{"formula": "Sb₂Se₃ (101)/Si (110), fit 2", "xc": "r2SCAN+rVV10", "work of separation W_sep [J m⁻²]": 0.841, "minimum distance across the interface d_min [Å]": 2.33, "interface dipole potential step ΔV [eV]": -0.0523}